Formula	Space group	Functional	net spin moment [Bohr magnetons per atom]
orthorhombic Mn2C	Pnnm	r2SCAN	1.8